DFT results

According to vdW-DF3-opt1, a cadmium atom occupying a niobium lattice site in Nb2C (P-3m1, no. 164) (1 in 18) (remark: doubtful: it includes the strain energy of another functional's geometry) has a substitution energy of 2.79 eV.

According to DFT (r2SCAN), a selenium atom occupying a tin lattice site in ilmenite SnZnO3 (1 in 8) has a substitution energy of 4.66 eV.